{"compound": "C2H4 on beta-Si3N4 (0001) having 6.0 OH/nm² plus 6.0 NH/nm²", "system": "coverage 0.67 per nm², intact", "method": "HSE06-D3//r²SCAN+rVV10", "remark": "not checked against measurements; the surface is metastable, as it has a lower form", "E_ad (negative values indicate attraction to the surface) [eV]": -0.29}
{"compound": "MeOH adsorbed on chlorinated monoclinic HfO2(-111), with 2.3 terminal Cl and 6.9 bridging Cl per nm²", "system": "coverage 0.76 per nm², intact", "method": "HSE06-D3//r²SCAN+rVV10", "remark": "not checked against measurements", "E_ad (negative values indicate attraction to the surface) [eV]": -0.49}
{"compound": "Hf(NEtMe)4 adsorbed on Si(100)-(2×1), with one H on each dimer atom", "system": "coverage 0.42 per nm², intact", "method": "r²SCAN+rVV10", "remark": "not checked against measurements", "E_ad (negative values indicate attraction to the surface) [eV]": -0.71}
{"compound": "cyclo[C(CHCH2)CHCHCHCHCH] adsorbed on Ru(0001) precovered with 2.0 CN per nm²", "system": "1.02 nm² cell", "method": "RPBE//rev-vdW-DF2", "remark": "the same calculation in rev-vdW-DF2 missed its lab check on clean surfaces", "adsorption energy, with more negative values meaning stronger binding [eV]": -1.37, "adsorption energy penalty vs. the clean surface (positive = weaker binding) [eV]": -0.06}
{"compound": "tricarbonyl(1,3-cyclohexadiene)ruthenium adsorbed on amorphous SiO2 with 2.1 OSiMe3 and 2.1 OH per nm²", "system": "coverage 0.69 per nm², intact", "method": "r²SCAN+rVV10", "remark": "not checked against measurements; one small patch, and a learned potential made the glass; the surface is metastable, as it has a lower form", "E_ad (negative values indicate attraction to the surface) [eV]": -0.79}
{"compound": "surface-bound AlCl3 on aluminum-terminated Al3Ta(110)", "method": "rev-vdW-DF2", "remark": "this method missed its lab check", "adsorption energy, with more negative values meaning stronger binding [eV]": -2.32, "formation energy, ΔE_form, using solid Al, HCl gas and H2 gas as references [eV]": -5.32}
{"compound": "Pt(MeCp)Me3 adsorbed on Si0.5Ge0.5(100)-(2×1), with one H on each dimer atom", "system": "coverage 0.82 per nm², intact", "method": "rev-vdW-DF2//r²SCAN+rVV10", "remark": "not checked against measurements; one random arrangement of the alloy", "E_ad (negative values indicate attraction to the surface) [eV]": -0.50}
{"compound": "Pt(MeCp)Me3 adsorbed on amorphous Al2O3 with 7.2 OH per nm²", "system": "coverage 0.90 per nm², intact", "method": "ωB97M-V//r²SCAN+rVV10", "remark": "not checked against measurements; one small patch, and a learned potential made the glass; the surface is metastable, as it has a lower form", "E_ad (negative values indicate attraction to the surface) [eV]": -1.03}